Simulation summary

* amorphous InGaZnO4 with a low mass density of 5.53 g cm⁻³, O atom (bonded to 1 In and 3 Zn; 3.94 Å from the defect) at an O vacancy holding one H (charge +1; as H on metal; the missing O was bonded to 1 Ga and 2 Zn; nearest metals Zn at 2.1 Å, Ga at 2.2 Å, Zn at 2.5 Å, Zn at 3.3 Å and Ga at 3.8 Å): HSE06 on r2SCAN geometries (remark: such values missed their lab check; a learned potential made the glass; includes a lasting rearrangement of the glass) ¹⁷O C_Q 1.80 MHz